DFT results

LAK on r²SCAN geometries gives MgZnO2 (Pmc2₁) with 6.25% Zr substitution for Zn (1.3×10²¹ cm⁻³) (ordered alloy, periodic array of neutral dopants, at the undoped r2SCAN lattice, no spin-orbit coupling) (remark: not checked against measurements) an EV(doped) − EV(undoped) with the host cores aligned of -0.060 eV, a spectral weight retained by the valence band edge of 82 % and a projection of the VBM state onto Zr of 0.1 %.
LAK on r²SCAN geometries gives F-43m InSb containing 4.5×10²⁰ cm⁻³ of B_In defects (3.12% of In sites) (periodic array of neutral dopants, at the undoped r2SCAN+rVV10 lattice, no spin-orbit coupling) (remark: not checked against measurements) an EV(doped) − EV(undoped) with the host cores aligned of -0.007 eV, a spectral weight retained by the valence band edge of 96 %, a projection of the VBM state onto B of 0.3 %, a change in CBM energy due to doping, with the host atom cores as reference of -0.180 eV, a conduction-band-edge spectral weight after doping of 86 % and a B-projected weight of the conduction-band edge of 3.3 %.
LAK on r²SCAN geometries predicts that P63mc 4H-SiC with 0.781% substitution of C by Te (3.8×10²⁰ cm⁻³) (periodic array of neutral dopants, site beside 4 Si (hexagonal), at the undoped r2SCAN lattice, site symmetry m, no spin-orbit coupling) (remark: not checked against measurements; another form is close in energy, and other methods may prefer it) has an EV(doped) − EV(undoped) with the host cores aligned of -0.032 eV, a spectral weight retained by the valence band edge of 83 %, a projection of the VBM state onto Te of 4.3 %, a change in CBM energy due to doping, with the host atom cores as reference of -0.036 eV, a conduction-band-edge spectral weight after doping of 80 % and a Te-projected weight of the conduction-band edge of 1.7 %.
r2SCAN predicts that Zn2SnO4 (P4122) with Cl on 3.12% of the O sites (1.5×10²¹ cm⁻³) (periodic array of neutral dopants, site beside 3 Zn and 1 Sn, at the undoped r2SCAN lattice, site symmetry 1, no spin-orbit coupling) (remark: not checked against measurements) has an EV(doped) − EV(undoped) with the host cores aligned of -0.057 eV, a spectral weight retained by the valence band edge of 94 %, a projection of the VBM state onto Cl of 0.6 %, a change in CBM energy due to doping, with the host atom cores as reference of -0.014 eV, a conduction-band-edge spectral weight after doping of 98 % and a Cl-projected weight of the conduction-band edge of 1.6 %.
r2SCAN gives substitutionally Hf-doped Zn2SnO4 (P4122) (12.5% of Sn sites, 1.5×10²¹ cm⁻³) (periodic array of neutral dopants, at the undoped r2SCAN lattice, no spin-orbit coupling) (remark: not checked against measurements) an EV(doped) − EV(undoped) with the host cores aligned of -0.011 eV, a spectral weight retained by the valence band edge of 99 %, a projection of the VBM state onto Hf of 0.1 %, a change in CBM energy due to doping, with the host atom cores as reference of 0.151 eV, a conduction-band-edge spectral weight after doping of 96 % and a Hf-projected weight of the conduction-band edge of 1.0 %.
r2SCAN gives I-doped wurtzite CdSe (P6₃mc) with I on 1.39% of the Se sites (2.4×10²⁰ cm⁻³) (periodic array of neutral dopants, at the undoped r2SCAN+rVV10 lattice, no spin-orbit coupling) (remark: not checked against measurements) an EV(doped) − EV(undoped) with the host cores aligned of -0.018 eV, a spectral weight retained by the valence band edge of 99 %, a projection of the VBM state onto I of 0.2 %, a change in CBM energy due to doping, with the host atom cores as reference of -0.013 eV, a conduction-band-edge spectral weight after doping of 100 % and an I-projected weight of the conduction-band edge of 0.4 %.
LAK on r²SCAN geometries predicts that F:MgZnO2 (Pmc2₁) at [F] = 6.6×10²⁰ cm⁻³, i.e. 1.56% of the O sites (ordered alloy, periodic array of neutral dopants, site beside 2 Mg and 2 Zn, at the undoped r2SCAN lattice, site symmetry m, no spin-orbit coupling) (remark: not checked against measurements; another form is close in energy, and other methods may prefer it) has an EV(doped) − EV(undoped) with the host cores aligned of -0.010 eV, a spectral weight retained by the valence band edge of 94 %, a projection of the VBM state onto F of 0.0 %, a change in CBM energy due to doping, with the host atom cores as reference of -0.070 eV, a conduction-band-edge spectral weight after doping of 99 % and a F-projected weight of the conduction-band edge of 0.7 %.
TASK on r²SCAN geometries gives heavily Te-doped InN (P6₃mc) at a doping level of 8.9×10²⁰ cm⁻³ (2.78% of N replaced) (periodic array of neutral dopants, at the undoped r2SCAN lattice, no spin-orbit coupling) (remark: not checked against measurements) an EV(doped) − EV(undoped) with the host cores aligned of 0.014 eV, a spectral weight retained by the valence band edge of 91 %, a projection of the VBM state onto Te of 5.9 %, a change in CBM energy due to doping, with the host atom cores as reference of -0.033 eV, a conduction-band-edge spectral weight after doping of 96 % and a Te-projected weight of the conduction-band edge of 1.0 %.
LAK on r²SCAN geometries predicts that cubic BN (F-43m) with Sn at 3.12% of the B positions and a dopant density of 2.7 × 10²¹ /cm³ (periodic array of neutral dopants, at the undoped r2SCAN lattice, no spin-orbit coupling) (remark: not checked against measurements) has an EV(doped) − EV(undoped) with the host cores aligned of 0.003 eV, a spectral weight retained by the valence band edge of 91 %, a projection of the VBM state onto Sn of 2.9 %, a change in CBM energy due to doping, with the host atom cores as reference of -0.246 eV, a conduction-band-edge spectral weight after doping of 96 % and a Sn-projected weight of the conduction-band edge of 13 %.
HSE06 on r²SCAN+rVV10 geometries gives WSe2 (2H polytype, P63/mmc) containing 6.7×10²⁰ Si atoms per cm³ on 2.08% of its Se lattice sites (bulk layered crystal, periodic array of neutral dopants, at the undoped r2SCAN+rVV10 lattice, no spin-orbit coupling) (remark: not checked against measurements) an EV(doped) − EV(undoped) with the host cores aligned of -0.066 eV, a spectral weight retained by the valence band edge of 90 %, a projection of the VBM state onto Si of 1.2 %, a change in CBM energy due to doping, with the host atom cores as reference of 0.017 eV, a conduction-band-edge spectral weight after doping of 96 % and a Si-projected weight of the conduction-band edge of 0.2 %.
r2SCAN predicts that InSb (F-43m) with C on 1.56% of the In sites (2.3×10²⁰ cm⁻³) (periodic array of neutral dopants, at the undoped r2SCAN+rVV10 lattice, no spin-orbit coupling) (remark: not checked against measurements) has an EV(doped) − EV(undoped) with the host cores aligned of -0.013 eV, a spectral weight retained by the valence band edge of 97 % and a projection of the VBM state onto C of 0.2 %.
r2SCAN predicts that F-43m AlP containing 7.6×10²⁰ cm⁻³ of Sn_Al defects (3.12% of Al sites) (periodic array of neutral dopants, at the undoped r2SCAN lattice, no spin-orbit coupling) (remark: not checked against measurements) has an EV(doped) − EV(undoped) with the host cores aligned of -0.041 eV, a spectral weight retained by the valence band edge of 99 %, a projection of the VBM state onto Sn of 0.8 %, a change in CBM energy due to doping, with the host atom cores as reference of -0.058 eV, a conduction-band-edge spectral weight after doping of 99 % and a Sn-projected weight of the conduction-band edge of 5.1 %.
TASK on r²SCAN geometries predicts that hexagonal AlN (P63mc) with Pb substituting for 2.78% of the Al atoms (1.3×10²¹ cm⁻³) (periodic array of neutral dopants, at the undoped r2SCAN lattice, no spin-orbit coupling) (remark: not checked against measurements) has an EV(doped) − EV(undoped) with the host cores aligned of 0.000 eV, a spectral weight retained by the valence band edge of 84 %, a projection of the VBM state onto Pb of 1.6 % and a VBM spin splitting (minority − majority) of 0.075 eV.
LAK on r²SCAN geometries gives GaSb (F-43m) with 6.25% of the Ga atoms replaced by Zn (1.1×10²¹ cm⁻³) (periodic array of neutral dopants, at the undoped r2SCAN+rVV10 lattice, no spin-orbit coupling) (remark: not checked against measurements) an EV(doped) − EV(undoped) with the host cores aligned of 0.125 eV, a spectral weight retained by the valence band edge of 98 %, a projection of the VBM state onto Zn of 2.2 %, a change in CBM energy due to doping, with the host atom cores as reference of 0.121 eV, a conduction-band-edge spectral weight after doping of 95 % and a Zn-projected weight of the conduction-band edge of 1.3 %.
TASK on r²SCAN+rVV10 geometries predicts that MoTe2 (2H polytype, P63/mmc) containing 4.1×10²⁰ Br atoms per cm³ on 1.56% of its Te lattice sites (bulk layered crystal, periodic array of neutral dopants, at the undoped r2SCAN+rVV10 lattice, site symmetry 3m, no spin-orbit coupling) (remark: not checked against measurements; another form is close in energy, and other methods may prefer it) has an EV(doped) − EV(undoped) with the host cores aligned of -0.013 eV, a spectral weight retained by the valence band edge of 99 %, a projection of the VBM state onto Br of 0.1 % and a VBM spin splitting (minority − majority) of 0.027 eV.
r2SCAN gives ZnTe (F-43m) with 6.25% of the Zn atoms replaced by Ga (1.1×10²¹ cm⁻³) (periodic array of neutral dopants, at the undoped r2SCAN+rVV10 lattice, no spin-orbit coupling) (remark: not checked against measurements; its carriers are neither clearly free nor bound) an EV(doped) − EV(undoped) with the host cores aligned of -0.023 eV, a spectral weight retained by the valence band edge of 99 %, a projection of the VBM state onto Ga of 0.5 % and a VBM spin splitting (minority − majority) of 0.020 eV.
TASK on r²SCAN geometries gives InP (F-43m) with 6.25% of the In atoms replaced by Pb (1.2×10²¹ cm⁻³) (periodic array of neutral dopants, at the undoped r2SCAN+rVV10 lattice, no spin-orbit coupling) (remark: not checked against measurements; its carriers are neither clearly free nor bound) an EV(doped) − EV(undoped) with the host cores aligned of -0.008 eV, a spectral weight retained by the valence band edge of 99 %, a projection of the VBM state onto Pb of 1.2 % and a VBM spin splitting (minority − majority) of 0.059 eV.
TASK on r²SCAN geometries predicts that GaSb (F-43m) with 6.25% of the Ga atoms replaced by Sn (1.1×10²¹ cm⁻³) (periodic array of neutral dopants, at the undoped r2SCAN+rVV10 lattice, no spin-orbit coupling) (remark: not checked against measurements) has an EV(doped) − EV(undoped) with the host cores aligned of -0.059 eV, a spectral weight retained by the valence band edge of 99 %, a projection of the VBM state onto Sn of 1.5 %, a change in CBM energy due to doping, with the host atom cores as reference of -0.110 eV, a conduction-band-edge spectral weight after doping of 94 % and a Sn-projected weight of the conduction-band edge of 5.3 %.
r2SCAN predicts that F-43m GaSb containing 2.7×10²⁰ cm⁻³ of Si_Sb defects (1.56% of Sb sites) (periodic array of neutral dopants, at the undoped r2SCAN+rVV10 lattice, no spin-orbit coupling) (remark: not checked against measurements) has an EV(doped) − EV(undoped) with the host cores aligned of 0.024 eV, a spectral weight retained by the valence band edge of 99 %, a projection of the VBM state onto Si of 0.8 %, a change in CBM energy due to doping, with the host atom cores as reference of 0.022 eV, a conduction-band-edge spectral weight after doping of 99 % and a Si-projected weight of the conduction-band edge of 0.5 %.
r2SCAN gives GaSb (F-43m) with Si on 3.12% of the Sb sites (5.5×10²⁰ cm⁻³) (periodic array of neutral dopants, at the undoped r2SCAN+rVV10 lattice, no spin-orbit coupling) (remark: not checked against measurements) an EV(doped) − EV(undoped) with the host cores aligned of 0.044 eV, a spectral weight retained by the valence band edge of 99 %, a projection of the VBM state onto Si of 1.3 %, a change in CBM energy due to doping, with the host atom cores as reference of 0.044 eV, a conduction-band-edge spectral weight after doping of 99 % and a Si-projected weight of the conduction-band edge of 1.2 %.
TASK on r²SCAN geometries gives hexagonal GaN (P63mc) with In substituting for 2.78% of the Ga atoms (1.2×10²¹ cm⁻³) (periodic array of neutral dopants, at the undoped r2SCAN lattice, no spin-orbit coupling) (remark: not checked against measurements) an EV(doped) − EV(undoped) with the host cores aligned of 0.020 eV, a spectral weight retained by the valence band edge of 97 %, a projection of the VBM state onto In of 1.4 %, a change in CBM energy due to doping, with the host atom cores as reference of -0.041 eV, a conduction-band-edge spectral weight after doping of 100 % and an In-projected weight of the conduction-band edge of 2.1 %.
TASK on r²SCAN geometries predicts that F-43m InP containing 6.1×10²⁰ cm⁻³ of Cl_P defects (3.12% of P sites) (periodic array of neutral dopants, at the undoped r2SCAN+rVV10 lattice, site symmetry m, no spin-orbit coupling) (remark: not checked against measurements; the host is distorted throughout the cell) has an EV(doped) − EV(undoped) with the host cores aligned of -0.020 eV, a spectral weight retained by the valence band edge of 79 %, a projection of the VBM state onto Cl of 1.5 %, a change in CBM energy due to doping, with the host atom cores as reference of 0.047 eV, a conduction-band-edge spectral weight after doping of 80 % and a Cl-projected weight of the conduction-band edge of 0.1 %.
LAK on r²SCAN geometries predicts that F-43m GaP containing 3.9×10²⁰ cm⁻³ of C_Ga defects (1.56% of Ga sites) (periodic array of neutral dopants, at the undoped r2SCAN lattice, no spin-orbit coupling) (remark: not checked against measurements) has an EV(doped) − EV(undoped) with the host cores aligned of -0.011 eV, a spectral weight retained by the valence band edge of 98 %, a projection of the VBM state onto C of 0.2 %, a VBM spin splitting (minority − majority) of 0.001 eV, a change in CBM energy due to doping, with the host atom cores as reference of -0.056 eV and a conduction-band-edge spectral weight after doping of 61 %.
r2SCAN gives cubic SrTiO3 (Pm-3m) with Y at 12.5% of the Sr positions and a dopant density of 2.1 × 10²¹ /cm³ (periodic array of neutral dopants, at the undoped r2SCAN lattice, no spin-orbit coupling) (remark: not checked against measurements; forms that distort the whole host were lower) an EV(doped) − EV(undoped) with the host cores aligned of -0.099 eV, a spectral weight retained by the valence band edge of 98 %, a projection of the VBM state onto Y of 0.2 %, a change in CBM energy due to doping, with the host atom cores as reference of 0.104 eV, a conduction-band-edge spectral weight after doping of 99 % and an Y-projected weight of the conduction-band edge of 1.1 %.